Simulation summary

Within r2SCAN+rVV10, GeOF2 (space group #4) is found to have a stiffness matrix element C46 of -0.5 GPa. BaYSe2 (space group #166) was studied in r2SCAN+rVV10, where its stiffness matrix element C11 equals 102 GPa, its stiffness matrix element C12 equals 28.6 GPa, its stiffness matrix element C13 equals 47.5 GPa, its stiffness matrix element C33 equals 98.8 GPa, its stiffness matrix element C44 equals 53.4 GPa and its stiffness matrix element C14 equals 21.0 GPa.